Computed values

fully strained Si0.75Ge0.25(001)-(2×1) on the Si lattice, Cl-covered, in-plane strain −1.0%, reaction H(g) + Cl* → HCl(g) (abstraction by a radical) at a surface Si atom, 2.36 nm² cell; rev-vdW-DF2//r2SCAN+rVV10 (remark: r2SCAN+rVV10 missed its lab check on barriers; one random arrangement of the alloy); forward reaction barrier from the adsorbed state 0.14 eV; relative energy of the transition state (zero = separated reactants) 0.07 eV; reverse barrier from the adsorbed products 0.86 eV; overall energy barrier including desorption (largest rise from any state to a later one) 0.28 eV